Relaxed structures from a DFT study of an N vacancy near the interface of Si3N4 on the polar faces of Al0.25Ga0.75N

They can include metastable forms and reference structures, such as a clean host or a free molecule. Learned potentials proposed many of the starting structures, and made any amorphous part.

A reaction's end (Al20Ga55H23N145Si50, charge +1), relaxed in r2SCAN under constraints:
293
Lattice="11.4786 0 0 -0.4415 11.4701 0 -0.3003 -0.2072 23.7841" pbc="T T T"
H 7.425 10.241 0.01
N 10.258 1.177 0.441
N 0.056 6.638 0.527
N 7.152 1.948 0.741
N 9.195 4.419 0.675
N 0.708 3.524 0.79
N 6.148 5.038 0.781
N 2.164 8.888 0.818
N 10.592 9.673 0.795
N 4.358 11.026 0.792
N 1.666 0.386 0.88
N 3.144 5.819 0.91
N 8.347 7.399 0.91
N 5.303 8.014 0.9
N 7.527 10.405 1
H 4.316 2.361 1.107
Ga 8.905 2.477 1.227
Ga 2.614 4.056 1.221
Al 0.454 1.679 1.313
Ga 1.812 7.034 1.347
Ga 10.178 7.859 1.332
Al 9.299 10.963 1.312
Ga 6.617 0.254 1.404
H 4.9 1.89 1.415
Ga 10.976 4.893 1.39
Ga 7.912 5.624 1.449
Al 0.851 10.147 1.388
Ga 3.347 0.586 1.518
Ga 6.166 3.287 1.52
Al 4.798 6.256 1.453
Ga 3.952 9.258 1.485
Ga 7.025 8.63 1.554
N 0.411 1.734 3.232
N 8.851 2.509 3.242
N 9.274 10.934 3.226
N 6.577 0.202 3.35
N 2.645 4.015 3.253
N 11.011 4.84 3.296
N 1.773 7.098 3.341
N 10.143 7.84 3.285
N 0.902 10.07 3.298
N 3.528 0.929 3.376
N 5.758 3.321 3.377
N 7.874 5.55 3.365
N 4.868 6.317 3.361
N 3.937 9.305 3.407
N 6.984 8.607 3.455
Ga 1.702 0.432 3.944
Ga 10.155 1.235 3.94
Ga 3.948 2.754 3.944
Ga 0.872 3.507 3.906
Al 3.077 5.797 3.864
Ga 10.587 9.642 3.931
Ga 7.078 1.979 3.972
Ga 9.255 4.282 3.953
Al 6.141 5.077 3.997
Ga 0.008 6.601 3.984
Ga 8.377 7.346 3.987
Al 5.252 8.066 4.018
Al 2.173 8.839 3.984
Ga 7.505 10.424 3.972
Ga 4.407 11.118 4.038
N 3.028 5.821 5.802
N 1.729 0.45 5.89
N 10.137 1.221 5.885
N 7.03 1.944 5.912
N 3.936 2.742 5.883
N 0.82 3.535 5.872
N 9.288 4.292 5.895
N 6.144 5.04 5.864
N 0.002 6.551 5.927
N 8.37 7.355 5.913
N 5.221 8.12 5.889
N 2.196 8.841 5.881
N 10.572 9.645 5.874
N 7.457 10.449 5.916
N 4.407 11.12 5.974
Al 6.584 0.2 6.544
Ga 8.806 2.493 6.522
Ga 5.702 3.252 6.531
Ga 2.605 4.039 6.507
Al 11.025 4.791 6.506
Ga 7.913 5.552 6.506
Ga 4.794 6.309 6.513
Al 1.756 7.079 6.476
Ga 10.15 7.866 6.535
Ga 7.007 8.635 6.51
Al 3.922 9.354 6.523
Ga 9.248 10.91 6.546
Ga 3.492 0.96 6.556
Ga 0.422 1.739 6.554
Ga 0.865 10.131 6.555
N 6.56 0.208 8.437
N 11.021 4.781 8.401
N 7.852 5.547 8.432
N 1.753 7.086 8.366
N 6.967 8.62 8.446
N 3.943 9.324 8.407
N 3.448 0.998 8.511
N 0.443 1.697 8.518
N 8.784 2.496 8.455
N 5.653 3.276 8.481
N 2.638 3.997 8.465
N 4.846 6.308 8.466
N 10.132 7.905 8.47
N 0.871 10.185 8.518
N 9.236 10.908 8.491
Ga 9.229 4.307 9.029
Al 6.128 5.027 9.048
Ga -0.013 6.594 9.024
Ga 8.338 7.356 9.017
Al 5.241 8.084 9.029
Ga 10.114 1.229 9.114
Ga 7.003 1.992 9.096
Al 3.921 2.752 9.103
Ga 0.867 3.512 9.131
Ga 3.041 5.806 9.089
Ga 2.175 8.847 9.113
Ga 7.451 10.402 9.091
Ga 4.33 11.127 9.068
Al 1.742 0.449 9.165
Ga 10.583 9.687 9.195
N 9.209 4.311 10.947
N 6.139 4.998 10.939
N -0.006 6.638 10.945
N 8.353 7.382 10.922
N 5.218 8.082 10.913
N 3.915 2.763 11
N 2.974 5.836 11.034
N 7.441 10.408 11.047
N 4.273 11.045 11.004
N 1.701 0.451 11.086
N 10.083 1.291 11.054
N 7.05 1.978 11.062
N 0.831 3.492 11.126
N 2.188 8.801 11.077
N 10.57 9.752 11.208
Ga 10.979 4.864 11.529
Ga 6.474 0.165 11.594
Al 8.798 2.576 11.576
Ga 5.681 3.229 11.636
Ga 7.871 5.619 11.576
Ga 4.793 6.267 11.557
Ga 10.107 7.898 11.604
Ga 6.988 8.593 11.565
Al 3.935 9.263 11.607
Ga 3.487 0.966 11.711
Al 0.367 1.703 11.654
Al 1.677 7.066 11.679
Ga 2.613 4.054 11.787
Ga 9.14 11.022 11.763
Ga 0.953 10.115 11.869
H 0.247 1.508 13.232
H 3.72 1.127 13.289
N 6.087 0.01 13.423
N 8.936 2.946 13.38
N 10.787 5.204 13.452
N 8.067 5.774 13.491
N 5.002 6.109 13.455
N 1.385 7.155 13.55
N 9.982 7.822 13.496
N 6.966 8.286 13.451
N 4.048 8.694 13.556
N 5.567 3.147 13.732
N 2.941 4.281 13.664
N 9.011 -0.002 13.803
N 1.568 9.839 13.816
H -0.024 4.539 13.877
Si 9.138 4.568 13.928
H 4.253 9.629 13.948
H 6.538 3.399 13.955
Si 8.382 7.419 14.003
Si 5.475 7.621 14.044
Si -0.225 6.845 14.117
Si 4.544 4.66 14.219
H 0.434 2.657 14.298
Si 2.372 8.349 14.318
Si 5.597 1.347 14.447
H 9.313 10.977 14.358
Si 6.947 11.185 14.49
Si 8.826 1.725 14.562
N 0.537 3.394 15.009
N 7.249 1.388 15.149
Si 2.158 3.906 15.127
Si 0.884 10.611 15.108
N 1.515 0.812 15.388
N 10.656 10.655 15.521
N 9.179 4.321 15.595
N 3.353 2.749 15.721
N 8.44 7.864 15.711
N 4.643 0.474 15.769
N 10.08 1.841 15.763
N 5.662 7.663 15.758
N 6.57 10.186 15.801
N -0.406 6.795 15.87
Si 10.595 3.463 16.023
N 4.692 4.846 15.954
N 2.788 8.053 16.012
Si -0.116 0.814 16.128
Si 3.012 1.186 16.151
H 9.015 5.116 16.199
N 1.929 5.256 16.262
Si 7.01 8.591 16.297
Si 9.778 7.587 16.743
Si 4.523 3.354 16.85
Si 4.348 7.937 16.757
N 1.258 10.026 16.753
Si 5.238 10.872 16.778
H 6.397 2.061 16.945
Si 0.471 5.755 17.008
Si 3.425 5.4 17.065
Si -0.394 10.202 17.142
N 4.216 9.586 17.401
N 11.035 4.222 17.466
Si 2.482 9.171 17.455
N 5.678 2.378 17.603
H 6.755 6.058 17.695
N 2.612 1.352 17.81
N 10.268 8.921 17.787
N -0.178 0.32 17.853
N 9.351 6.443 17.938
N 6.797 0.123 18.05
N 4.032 6.71 17.967
N 7.036 8.764 18.015
N 3.484 4.011 18.072
H 2.075 0.605 18.222
H 8.697 2.153 18.418
N 0.561 6.75 18.45
Si 7.878 6.007 18.644
Si 7.32 10.357 18.732
Si 2.645 2.745 18.802
N 9.572 2.212 18.935
Si 10.002 3.895 18.889
Si 5.885 1.289 19.032
Si 10.291 0.69 19.23
N 8.292 4.439 19.194
Si 10.515 6.519 19.221
N 2.071 8.859 19.197
N 8.925 10.671 19.342
Si 10.067 9.303 19.483
Si 6.441 8.132 19.58
Si 4.22 6.291 19.694
N 1.219 3.039 19.768
Si 1.559 7.279 19.794
N 4.93 0.003 19.878
N 10.861 4.983 19.929
N 3.697 2.354 20.084
N 5.363 4.918 20.082
N 2.511 5.865 20.129
N 7.447 6.871 20.105
N 9.853 7.782 20.169
N 4.838 7.94 20.153
N 6.579 9.767 20.173
N 6.334 2.496 20.257
Si 7.048 4.067 20.295
N 2.088 0.331 20.365
Si 1.061 4.659 20.439
N -0.076 9.896 20.448
Si 1.668 10.08 20.429
Si 3.7 0.781 20.73
Si 4.838 3.378 20.674
Si 4.734 9.772 20.667
Si 1.039 1.606 20.835
N 10.91 0.944 20.94
H -0.44 10.714 20.951
Si 8.646 7.39 21.317
N 0.666 7.387 21.416
H 0.123 8.251 21.374
N 3.093 9.925 21.541
Si 7.206 10.114 21.764
N 8.325 0.292 22.011
N 7.303 4.342 22.041
N 0.718 4.831 22.162
N 9.508 6.05 22.224
N 8.151 8.763 22.177
Si 9.769 1.254 22.32
N 1.516 2.288 22.336
N 10.025 3.035 22.348
N 4.47 3.646 22.349
N 5.488 10.194 22.268
H 7.53 0.847 22.351
N 3.93 0.99 22.457
H 5.419 6.162 22.458
Si -0.195 6.256 22.486
Si 8.915 4.422 22.677
Si 5.735 4.763 22.802
Si 4.006 10.861 22.819
Si 3.204 2.518 22.93
Si 0.261 3.355 22.851
H 1.94 8.662 23.58
H 10.231 9.444 23.556
H 7.983 7.356 23.684
H 5.034 7.868 23.664

A reaction's end (Al20Ga55H23N145Si50, charge +1), relaxed in r2SCAN:
293
Lattice="11.4786 0 0 -0.4415 11.4701 0 -0.3003 -0.2072 23.7841" pbc="T T T"
H 7.29 10.313 0.008
N 10.205 1.202 0.46
N 0.038 6.641 0.532
N 9.163 4.41 0.671
N 7.004 1.963 0.753
N 0.717 3.563 0.807
N 6.096 5.032 0.766
N 2.141 8.898 0.817
N 10.549 9.669 0.797
N 4.349 11.022 0.768
N 1.626 0.355 0.858
N 3.127 5.878 0.86
N 8.305 7.372 0.906
N 5.276 8.033 0.892
N 7.481 10.424 0.993
Ga 8.772 2.497 1.226
Al 0.418 1.67 1.312
Ga 10.134 7.855 1.323
Al 9.257 10.969 1.3
Ga 6.558 0.265 1.421
Ga 3.357 0.637 1.425
Ga 5.805 3.218 1.4
Ga 2.518 4.236 1.382
Ga 10.926 4.897 1.388
Ga 7.848 5.585 1.444
Al 4.785 6.279 1.442
Ga 1.776 7.072 1.359
Al 0.817 10.143 1.38
Ga 7.005 8.638 1.538
Ga 3.923 9.274 1.489
H 2.418 2.329 1.621
H 2.172 2.304 2.328
N 0.375 1.751 3.243
N 8.798 2.515 3.232
N 9.24 10.939 3.217
N 3.517 0.932 3.339
N 5.671 3.319 3.326
N 10.965 4.852 3.298
N 1.744 7.115 3.349
N 10.108 7.843 3.281
N 0.866 10.071 3.295
N 6.543 0.204 3.36
N 2.599 4.1 3.35
N 7.829 5.548 3.361
N 4.829 6.334 3.355
N 6.958 8.615 3.442
N 3.907 9.313 3.408
Ga 1.684 0.425 3.927
Ga 10.108 1.241 3.931
Ga 7.016 2.002 3.933
Ga 0.807 3.537 3.949
Ga 9.206 4.286 3.948
Al 3.055 5.852 3.937
Ga 10.551 9.647 3.924
Ga 3.913 2.762 3.961
Al 6.093 5.068 3.968
Ga -0.028 6.613 3.986
Ga 8.341 7.344 3.978
Al 5.231 8.08 4.014
Al 2.143 8.856 3.989
Ga 7.474 10.432 3.968
Ga 4.372 11.129 4.035
N 6.11 5.04 5.844
N 3.006 5.848 5.845
N 1.704 0.459 5.878
N 10.107 1.23 5.878
N 6.994 1.959 5.889
N 3.9 2.75 5.894
N 0.787 3.548 5.895
N 9.259 4.299 5.89
N -0.022 6.561 5.93
N 8.342 7.36 5.907
N 5.2 8.129 5.886
N 2.171 8.853 5.885
N 10.544 9.652 5.87
N 7.432 10.457 5.913
N 4.378 11.128 5.974
Al 6.557 0.212 6.532
Ga 8.771 2.5 6.511
Ga 5.674 3.259 6.529
Ga 2.578 4.052 6.519
Al 10.99 4.804 6.516
Ga 7.88 5.556 6.496
Ga 4.783 6.321 6.522
Al 1.726 7.098 6.495
Ga 10.12 7.875 6.532
Ga 6.985 8.645 6.507
Al 3.9 9.363 6.524
Ga 9.221 10.918 6.541
Ga 3.463 0.965 6.559
Ga 0.393 1.741 6.551
Ga 0.838 10.142 6.552
N 6.542 0.216 8.428
N 8.762 2.501 8.446
N 10.999 4.789 8.407
N 7.831 5.552 8.425
N 1.732 7.097 8.378
N 6.95 8.627 8.444
N 3.927 9.329 8.408
N 3.428 1.003 8.513
N 0.424 1.701 8.515
N 5.634 3.283 8.479
N 2.618 4.005 8.472
N 4.833 6.315 8.472
N 10.112 7.911 8.468
N 0.852 10.192 8.515
N 9.218 10.915 8.487
Ga 9.206 4.311 9.027
Ga -0.034 6.602 9.028
Ga 8.32 7.359 9.015
Al 5.227 8.091 9.032
Ga 10.094 1.235 9.109
Ga 6.985 1.998 9.093
Al 3.903 2.757 9.105
Ga 0.847 3.517 9.132
Al 6.112 5.031 9.051
Ga 3.025 5.814 9.092
Ga 2.159 8.857 9.117
Ga 7.434 10.409 9.086
Ga 4.315 11.134 9.067
Al 1.723 0.454 9.166
Ga 10.564 9.693 9.192
N 9.198 4.312 10.947
N 6.131 4.999 10.941
N -0.014 6.641 10.947
N 8.345 7.381 10.92
N 5.212 8.086 10.915
N 10.072 1.296 11.05
N 3.906 2.764 11
N 2.967 5.839 11.036
N 7.433 10.412 11.044
N 4.265 11.05 11.003
N 1.689 0.454 11.086
N 7.041 1.981 11.059
N 0.822 3.494 11.127
N 2.182 8.806 11.079
N 10.561 9.755 11.206
Ga 10.97 4.866 11.528
Ga 6.466 0.168 11.593
Al 8.789 2.579 11.578
Ga 5.672 3.229 11.635
Ga 7.863 5.62 11.581
Ga 4.786 6.271 11.559
Ga 10.1 7.9 11.603
Ga 6.984 8.596 11.564
Al 3.93 9.268 11.61
Ga 3.476 0.968 11.712
Al 0.356 1.706 11.654
Al 1.672 7.07 11.678
Ga 2.607 4.056 11.787
Ga 9.132 11.026 11.759
Ga 0.946 10.118 11.87
H 0.234 1.506 13.231
H 3.704 1.121 13.288
N 6.092 0.013 13.423
N 8.941 2.945 13.383
N 6.976 8.284 13.45
N 10.793 5.201 13.451
N 8.073 5.771 13.494
N 5.006 6.109 13.456
N 1.393 7.152 13.548
N 9.99 7.819 13.494
N 4.055 8.694 13.557
N 5.575 3.143 13.729
N 2.952 4.274 13.661
N 9.02 -0.003 13.801
N 1.573 9.834 13.814
H 6.548 3.395 13.945
H -0.017 4.535 13.872
Si 9.145 4.566 13.933
Si 8.392 7.416 14.004
Si 5.485 7.62 14.044
H 4.259 9.629 13.951
Si -0.216 6.842 14.115
Si 4.554 4.657 14.217
H 0.443 2.653 14.296
Si 2.38 8.345 14.317
H 9.32 10.973 14.353
Si 5.609 1.347 14.454
Si 6.956 11.184 14.486
Si 8.838 1.723 14.565
N 0.549 3.391 15.005
N 7.261 1.386 15.15
Si 2.171 3.899 15.124
Si 0.894 10.608 15.108
N 1.525 0.81 15.384
N 10.667 10.652 15.527
N 9.197 4.321 15.601
N 3.368 2.742 15.719
N 8.459 7.858 15.711
N 4.657 0.47 15.774
N 10.092 1.838 15.769
N 5.682 7.657 15.756
N 6.585 10.181 15.793
N -0.388 6.792 15.868
Si 10.611 3.46 16.026
N 4.707 4.838 15.952
N 2.804 8.049 16.01
Si -0.103 0.811 16.133
Si 3.022 1.18 16.152
H 9.035 5.115 16.205
N 1.947 5.253 16.254
Si 7.03 8.589 16.293
Si 9.798 7.585 16.744
N 1.278 10.024 16.75
Si 4.537 3.347 16.849
Si 4.366 7.93 16.753
Si 5.261 10.866 16.779
H 6.42 2.066 16.943
Si 0.494 5.753 17.004
Si 3.44 5.394 17.06
Si -0.374 10.199 17.146
N 4.239 9.579 17.396
N 11.064 4.211 17.47
Si 2.503 9.169 17.451
N 5.696 2.373 17.6
H 6.79 6.045 17.697
N 2.604 1.349 17.807
N 10.291 8.917 17.79
N -0.151 0.317 17.86
N 9.385 6.435 17.938
N 6.836 0.121 18.043
N 4.051 6.702 17.96
N 7.075 8.765 18.008
N 3.494 4.006 18.069
H 2.037 0.615 18.203
N 0.594 6.748 18.444
H 8.743 2.136 18.47
Si 7.915 5.993 18.645
Si 7.362 10.358 18.731
Si 2.666 2.735 18.805
Si 10.045 3.887 18.902
Si 5.912 1.28 19.024
N 9.625 2.205 18.974
N 8.333 4.428 19.197
Si 10.553 6.513 19.219
N 2.1 8.854 19.193
Si 10.348 0.685 19.263
N 8.967 10.671 19.358
Si 10.101 9.298 19.489
Si 6.487 8.123 19.568
Si 4.254 6.281 19.683
N 4.97 -0.039 19.85
N 1.279 3.029 19.825
Si 1.592 7.275 19.791
N 10.909 4.98 19.932
N 3.775 2.318 20.029
N 5.397 4.903 20.068
N 2.547 5.864 20.132
N 7.485 6.861 20.103
N 4.882 7.926 20.133
N 9.89 7.773 20.169
N 6.628 9.754 20.17
N 6.38 2.48 20.255
Si 7.086 4.052 20.294
N 2.131 0.321 20.389
N -0.038 9.892 20.449
Si 1.707 10.066 20.436
Si 1.109 4.66 20.455
Si 3.755 0.758 20.693
Si 4.875 3.363 20.655
Si 4.777 9.74 20.653
Si 1.111 1.599 20.909
N 10.972 0.94 20.989
H -0.401 10.702 20.967
Si 8.683 7.379 21.315
N 0.695 7.384 21.419
H 0.153 8.247 21.373
N 3.134 9.882 21.535
Si 7.257 10.095 21.762
N 8.356 0.287 22.005
N 7.33 4.335 22.037
N 0.76 4.841 22.172
N 9.534 6.038 22.218
N 8.202 8.751 22.178
H 7.546 0.839 22.309
Si 9.794 1.26 22.342
N 4.503 3.633 22.33
N 5.533 10.148 22.262
N 4.036 0.946 22.396
N 1.627 2.297 22.412
N 10.078 3.042 22.363
H 5.446 6.162 22.418
Si -0.174 6.254 22.486
Si 8.941 4.416 22.675
Si 5.755 4.768 22.788
Si 4.053 10.816 22.797
Si 0.331 3.367 22.868
Si 3.381 2.428 22.994
H 1.92 8.666 23.579
H 10.183 9.434 23.556
H 7.948 7.328 23.678
H 5.003 7.89 23.656

A reaction's end (Al20Ga55H23N145Si50, charge +1), relaxed in r2SCAN:
293
Lattice="11.4786 0 0 -0.4415 11.4701 0 -0.3003 -0.2072 23.7841" pbc="T T T"
H 7.536 10.173 0.013
H 3.233 3.124 0.345
N 10.28 1.183 0.453
N 0.057 6.648 0.53
N 7.143 1.926 0.747
N 9.182 4.408 0.676
N 0.709 3.545 0.798
N 6.104 4.968 0.799
N 2.183 8.927 0.821
N 10.643 9.703 0.813
N 4.389 11.02 0.784
N 1.779 0.474 0.945
N 3.127 5.868 0.897
N 8.347 7.36 0.925
N 5.306 8.003 0.913
N 7.565 10.376 1.002
Ga 8.863 2.478 1.245
Al 0.479 1.687 1.336
H 4.528 2.176 1.269
Ga 10.178 7.881 1.333
Al 9.323 10.969 1.329
Ga 6.637 0.229 1.382
Ga 2.427 4.258 1.404
Ga 10.931 4.908 1.394
Ga 1.8 7.103 1.36
Al 0.917 10.227 1.403
Ga 3.512 0.781 1.517
Ga 5.922 3.123 1.474
Ga 7.864 5.571 1.461
Al 4.799 6.244 1.463
Ga 3.97 9.283 1.497
Ga 7.036 8.611 1.562
N 9.287 10.938 3.239
N 6.59 0.19 3.342
N 0.414 1.747 3.252
N 8.854 2.509 3.253
N 2.629 4.037 3.316
N 11.008 4.847 3.302
N 10.147 7.848 3.288
N 0.916 10.085 3.308
N 3.549 0.933 3.429
N 5.751 3.308 3.393
N 7.871 5.545 3.376
N 4.863 6.31 3.372
N 1.776 7.111 3.353
N 3.947 9.305 3.418
N 6.991 8.602 3.462
Ga 1.729 0.443 3.941
Al 3.084 5.826 3.919
Ga 10.603 9.649 3.935
Ga 10.157 1.237 3.951
Ga 7.073 1.979 3.96
Ga 3.968 2.747 3.973
Ga 0.846 3.507 3.953
Ga 9.247 4.281 3.962
Al 6.141 5.055 3.995
Ga 0.007 6.611 3.991
Ga 8.382 7.34 3.989
Al 5.26 8.063 4.025
Al 2.182 8.856 3.996
Ga 7.512 10.422 3.975
Ga 4.421 11.119 4.051
N 3.03 5.831 5.834
N 1.732 0.455 5.899
N 10.141 1.223 5.897
N 7.032 1.942 5.914
N 3.933 2.752 5.911
N 0.818 3.54 5.901
N 9.291 4.293 5.904
N 6.145 5.039 5.869
N 0.006 6.554 5.935
N 8.376 7.354 5.918
N 5.227 8.118 5.897
N 2.201 8.846 5.893
N 10.58 9.647 5.881
N 7.464 10.447 5.922
N 4.417 11.118 5.991
Ga 8.805 2.492 6.527
Ga 5.708 3.251 6.538
Ga 2.607 4.043 6.53
Al 11.022 4.797 6.522
Ga 7.913 5.553 6.51
Ga 4.806 6.31 6.526
Al 1.755 7.089 6.494
Ga 10.152 7.87 6.54
Ga 7.013 8.635 6.513
Al 3.929 9.355 6.532
Al 6.592 0.2 6.55
Ga 3.496 0.961 6.563
Ga 0.425 1.735 6.568
Ga 0.871 10.139 6.562
Ga 9.253 10.909 6.55
N 6.567 0.207 8.445
N 11.023 4.784 8.415
N 7.855 5.547 8.438
N 1.754 7.089 8.38
N 3.948 9.322 8.417
N 3.453 0.998 8.522
N 0.447 1.697 8.532
N 8.787 2.495 8.462
N 5.658 3.276 8.49
N 2.639 3.999 8.483
N 4.851 6.308 8.478
N 10.136 7.906 8.476
N 6.971 8.619 8.451
N 0.876 10.187 8.527
N 9.242 10.908 8.497
Ga 9.229 4.306 9.035
Ga -0.012 6.596 9.033
Ga 8.342 7.355 9.022
Al 5.246 8.083 9.036
Ga 10.117 1.228 9.12
Ga 7.007 1.991 9.101
Al 3.926 2.751 9.111
Ga 0.868 3.513 9.142
Al 6.132 5.025 9.055
Ga 3.045 5.808 9.099
Ga 2.18 8.85 9.121
Ga 7.457 10.4 9.094
Ga 4.336 11.127 9.071
Al 1.748 0.45 9.175
Ga 10.588 9.687 9.2
N 6.144 4.995 10.945
N 8.358 7.379 10.927
N 5.223 8.08 10.92
N 3.919 2.762 11.009
N 9.212 4.307 10.954
N 2.978 5.835 11.043
N -0.003 6.636 10.953
N 4.277 11.043 11.008
N 1.708 0.451 11.099
N 10.088 1.289 11.061
N 7.054 1.974 11.069
N 0.834 3.49 11.137
N 2.193 8.8 11.086
N 7.448 10.404 11.051
N 10.576 9.75 11.214
Ga 10.981 4.862 11.534
Ga 6.481 0.16 11.593
Al 8.802 2.572 11.581
Ga 5.687 3.227 11.641
Ga 7.875 5.616 11.58
Ga 4.798 6.264 11.561
Ga 10.112 7.897 11.608
Ga 6.994 8.591 11.568
Al 3.941 9.261 11.613
Ga 3.496 0.965 11.715
Al 0.37 1.701 11.662
Al 1.681 7.064 11.685
Ga 2.616 4.052 11.793
Ga 9.145 11.019 11.766
Ga 0.958 10.114 11.874
H 0.247 1.503 13.24
H 3.756 1.131 13.298
N 6.091 -0.007 13.421
N 8.94 2.939 13.385
N 10.79 5.198 13.458
N 8.071 5.768 13.494
N 5.005 6.101 13.46
N 9.988 7.817 13.501
N 6.971 8.279 13.454
N 1.389 7.15 13.555
N 4.052 8.688 13.561
N 5.571 3.14 13.735
N 2.944 4.274 13.671
N 9.015 -0.009 13.807
N 1.575 9.835 13.822
H -0.02 4.533 13.88
Si 9.14 4.561 13.932
H 6.541 3.39 13.963
Si 8.388 7.412 14.005
Si 5.48 7.612 14.045
H 4.259 9.622 13.953
Si -0.22 6.839 14.12
Si 4.548 4.653 14.222
H 0.436 2.651 14.301
Si 2.376 8.343 14.32
Si 5.59 1.332 14.436
H 9.316 10.969 14.361
Si 6.95 11.175 14.488
Si 8.825 1.716 14.564
N 0.54 3.386 15.015
N 7.247 1.377 15.145
Si 2.161 3.895 15.132
Si 0.888 10.605 15.113
N 1.518 0.806 15.398
N 10.66 10.648 15.526
N 9.18 4.314 15.599
N 3.356 2.737 15.724
N 8.447 7.855 15.712
N 4.644 0.457 15.767
N 10.079 1.833 15.768
N 5.667 7.648 15.759
N 6.572 10.17 15.794
N -0.399 6.787 15.874
Si 10.595 3.455 16.025
N 4.696 4.834 15.959
N 2.79 8.044 16.014
Si -0.115 0.808 16.133
Si 3.019 1.174 16.154
H 9.02 5.111 16.202
N 1.935 5.24 16.276
Si 7.015 8.578 16.295
Si 9.784 7.58 16.745
Si 4.533 3.34 16.846
Si 4.352 7.924 16.755
N 1.264 10.021 16.757
Si 5.243 10.855 16.77
H 6.403 2.041 16.911
Si 0.474 5.745 17.011
Si 3.432 5.383 17.073
Si -0.388 10.195 17.148
N 4.223 9.573 17.402
N 11.034 4.214 17.468
Si 2.487 9.159 17.452
N 5.696 2.361 17.581
H 6.759 6.051 17.694
N 2.636 1.339 17.82
N 10.276 8.913 17.79
N -0.175 0.314 17.858
N 9.354 6.437 17.939
N 6.824 0.11 18.031
N 4.035 6.7 17.966
N 7.045 8.75 18.012
N 3.501 3.989 18.081
H 2.096 0.59 18.227
H 8.712 2.144 18.385
N 0.561 6.737 18.454
Si 7.882 6.001 18.643
Si 7.333 10.342 18.724
Si 2.638 2.736 18.805
N 9.568 2.202 18.933
Si 10.004 3.885 18.889
Si 5.92 1.274 19.003
Si 10.287 0.681 19.231
N 8.297 4.433 19.192
Si 10.515 6.511 19.223
N 2.071 8.846 19.192
N 8.93 10.659 19.344
Si 10.07 9.292 19.487
Si 6.451 8.124 19.579
N 1.197 3.032 19.745
Si 4.227 6.291 19.69
N 4.944 0.003 19.836
Si 1.562 7.268 19.793
N 10.857 4.975 19.933
N 3.642 2.363 20.149
N 5.374 4.922 20.058
N 2.517 5.854 20.125
N 7.452 6.862 20.108
N 4.845 7.936 20.146
N 6.321 2.498 20.224
N 9.855 7.772 20.173
N 6.588 9.762 20.166
N 2.082 0.318 20.344
Si 7.055 4.065 20.292
Si 1.056 4.653 20.433
Si 1.665 10.066 20.419
N -0.075 9.884 20.454
Si 4.842 3.386 20.63
Si 3.704 0.742 20.694
Si 4.745 9.765 20.651
Si 1.024 1.594 20.808
N 10.904 0.934 20.939
H -0.438 10.704 20.952
Si 8.649 7.382 21.323
N 0.672 7.381 21.416
H 0.128 8.245 21.372
N 3.102 9.93 21.516
Si 7.21 10.111 21.763
N 8.332 0.286 22.031
N 7.308 4.317 22.04
N 0.728 4.831 22.161
N 9.511 6.039 22.226
N 8.152 8.758 22.176
N 5.491 10.185 22.248
Si 9.778 1.244 22.341
N 1.515 2.287 22.302
N 4.475 3.651 22.311
H 7.552 0.818 22.441
N 3.946 0.96 22.417
N 10.043 3.031 22.357
H 5.444 6.133 22.466
Si -0.191 6.255 22.49
Si 3.232 2.486 22.701
Si 8.919 4.412 22.68
Si 0.271 3.357 22.849
Si 5.745 4.734 22.826
Si 4.021 10.842 22.821
H 1.958 8.694 23.584
H 10.29 9.48 23.573
H 7.978 7.304 23.698
H 5.037 7.858 23.677
